DFT results

1. Sc9In3N2 (No. 164): r²SCAN ΔEf -1.01 eV/atom
2. CaZrN2 (R-3m): r2SCAN+SOC ΔEf -1.77 eV/atom